Calculated properties

crystal, system, functional, remark, "Rice-Wang change in work of separation per solute atom, solute at its most stable site on either fracture surface (negative if embrittling) [eV]"
B at the Σ7 (321)[-111] symmetric tilt grain boundary in fcc Rh, one solute atom per 0.81 nm², RPBE, only its sign in r2SCAN was checked against measurements, 0.17